According to PBEsol, a freestanding 1.8-nm-thick (110)-oriented thin film of platinum (Fm-3m, cubic) (13 atomic layers, 300 K, current along [1-10], by projection on atomic spheres) has a share of the ballistic conductance (layer 1 from the top) of 8.7 %, a share of the ballistic conductance (layer 2 from the top) of 8.1 %, a share of the ballistic conductance (layer 3 from the top) of 7.0 %, a share of the ballistic conductance (layer 4 from the top) of 7.4 %, a share of the ballistic conductance (layer 5 from the top) of 7.0 % and a share of the ballistic conductance (layer 6 from the top) of 7.8 %.
At the r2SCAN level, a freestanding 1.12-nm-thick (10-10)-oriented thin film of molybdenum monophosphide (P-6m2, hexagonal) (8 atomic layers, unlike faces with the top one P-terminated, with 9.7 F atoms/nm² adsorbed in an ordered layer on the top face, 300 K, current along [0001], by projection on atomic spheres) shows a share of the ballistic conductance (layer 6 from the top, Mo) of 13.4 %, a share of the ballistic conductance (layer 7 from the top, P) of 1.7 % and a share of the ballistic conductance (layer 8 from the top, Mo) of 27.3 %.
According to r2SCAN, a free-standing 3.11 nm thick (111) film of Ir (Fm-3m) (14 atomic layers, with 7.8 H atoms/nm² adsorbed in an ordered layer on the top face, 300 K, current along [10-1], by projection on atomic spheres) has a share of the ballistic conductance (layer 6 from the top) of 7.2 %, a share of the ballistic conductance (layer 7 from the top) of 6.9 %, a share of the ballistic conductance (layer 8 from the top) of 7.0 %, a share of the ballistic conductance (layer 9 from the top) of 7.2 %, a share of the ballistic conductance (layer 10 from the top) of 7.1 % and a share of the ballistic conductance (layer 11 from the top) of 6.9 %.
At the r2SCAN level, a freestanding 1.69-nm-thick (111)-oriented thin film of AlPt (P213, cubic) (24 atomic layers, unlike faces with the top one Pt-terminated and cut 0.87 Å above the next Al layer, 300 K, current along [10-1], by projection on atomic spheres) shows a share of the ballistic conductance (layer 1 from the top, Pt) of 6.2 %, a share of the ballistic conductance (layer 2 from the top, Al) of 3.4 %, a share of the ballistic conductance (layer 3 from the top, Pt) of 16.0 %, a share of the ballistic conductance (layer 4 from the top, Al) of 0.7 %, a share of the ballistic conductance (layer 5 from the top, Pt) of 5.7 % and a share of the ballistic conductance (layer 6 from the top, Al) of 2.1 %.
According to r2SCAN, a freestanding 1.04-nm-thick (100)-oriented thin film of ruthenium monoaluminide (Pm-3m, cubic) (7 atomic layers, both faces Al-terminated, with 5.6 F atoms/nm² adsorbed in an ordered layer on the top face, 300 K, current along [010], by projection on atomic spheres) has a share of the ballistic conductance (on the adsorbed F) of 0.7 %, a share of the ballistic conductance (layer 1 from the top, Al) of 1.6 %, a share of the ballistic conductance (layer 2 from the top, Ru) of 37.0 %, a share of the ballistic conductance (layer 3 from the top, Al) of 1.3 %, a share of the ballistic conductance (layer 4 from the top, Ru) of 38.5 % and a share of the ballistic conductance (layer 5 from the top, Al) of 0.9 %.
At the r2SCAN level, a free-standing 0.63 nm thick (100) film of Mo (Im-3m) (4 atomic layers, 300 K, current along [001], by projection on atomic spheres) (remark: magnetic here, unlike the bulk, perhaps spuriously; functionals differ widely on its moments) shows a share of the ballistic conductance (layer 1 from the top) of 34.7 % and a share of the ballistic conductance (layer 2 from the top) of 15.3 %.
According to r2SCAN, a freestanding [111]-oriented nanowire, 0.98 nm in diameter, of metallic silver (Fm-3m, cubic) (31 atoms per repeat, 300 K, current along the wire, by projection on atomic spheres) has a share of the ballistic conductance (on the undercoordinated atoms) of 68.0 %.
At the r2SCAN level, a freestanding 0.56-nm-thick (100)-oriented thin film of platinum monosilicide (Pnma, orthorhombic) (8 atomic layers, both faces Si-terminated and cut 0.96 Å above the next Pt layer, 300 K, current along [010], by projection on atomic spheres) shows a share of the ballistic conductance (layer 1 from the top, Si) of 8.4 %, a share of the ballistic conductance (layer 2 from the top, Pt) of 17.9 %, a share of the ballistic conductance (layer 3 from the top, Pt) of 18.1 % and a share of the ballistic conductance (layer 4 from the top, Si) of 5.6 %.
At the r2SCAN level, a freestanding 0.78-nm-thick (001)-oriented thin film of moly disilicide (I4/mmm, tetragonal) (6 atomic layers, both faces Si-terminated and cut 1.29 Å above the next Mo layer, 300 K, current along [010], by projection on atomic spheres) (remark: very sensitive to the Fermi level) shows a share of the ballistic conductance (layer 1 from the top, Si) of 11.9 %, a share of the ballistic conductance (layer 2 from the top, Mo) of 37.0 % and a share of the ballistic conductance (layer 3 from the top, Si) of 1.1 %.
At the r2SCAN level, a free-standing 1.83 nm thick (111) film of W (Im-3m) (20 atomic layers, 300 K, current along [10-1], by projection on atomic spheres) shows a share of the ballistic conductance (layer 7 from the top) of 4.1 %, a share of the ballistic conductance (layer 8 from the top) of 4.2 %, a share of the ballistic conductance (layer 9 from the top) of 4.0 % and a share of the ballistic conductance (layer 10 from the top) of 3.8 %.
At the r2SCAN level, a freestanding 1.02-nm-thick (100)-oriented thin film of scandium trialuminide (Pm-3m, cubic) (5 atomic layers, both faces Al-terminated, with 6 H atoms/nm² adsorbed in an ordered layer on the top face, 300 K, current along [010], by projection on atomic spheres) shows a share of the ballistic conductance (on the adsorbed H) of 1.5 %, a share of the ballistic conductance (layer 1 from the top, Al) of 17.5 %, a share of the ballistic conductance (layer 2 from the top, Al/Sc) of 32.4 %, a share of the ballistic conductance (layer 3 from the top, Al) of 8.0 %, a share of the ballistic conductance (layer 4 from the top, Al/Sc) of 27.0 % and a share of the ballistic conductance (layer 5 from the top, Al) of 13.5 %.
At the r2SCAN level, a freestanding 2.9-nm-thick (100)-oriented thin film of copper dialuminide (I4/mcm, tetragonal) (29 atomic layers, both faces Al-terminated and cut 1.09 Å above the next Al layer, 300 K, current along [001], by projection on atomic spheres) shows a share of the ballistic conductance (layer 1 from the top, Al) of 2.2 %, a share of the ballistic conductance (layer 2 from the top, Al) of 2.4 %, a share of the ballistic conductance (layer 3 from the top, Cu) of 5.7 %, a share of the ballistic conductance (layer 4 from the top, Al) of 2.1 %, a share of the ballistic conductance (layer 5 from the top, Al) of 2.4 % and a share of the ballistic conductance (layer 6 from the top, Cu) of 5.9 %.